First-principles data

At the harmonic transition-state theory on optB88-vdW//rev-vdW-DF2 level, the loss of one H atom from adsorbed CH3N to the Ni/Si-terminated NiSi(111) surface, leaving CH2N* and H* (remark: the same calculation in rev-vdW-DF2 missed its lab check on barriers) shows a base-10 logarithm of the forward reaction rate constant in s⁻¹ at 200 °C of 2.7, a base-10 logarithm of the forward reaction rate constant in s⁻¹ at 300 °C of 4.4, a base-10 logarithm of the forward reaction rate constant in s⁻¹ at 400 °C of 5.6 and a log10 of the reverse rate constant in s⁻¹ at 300 °C, per site at unit coverages of 2.7.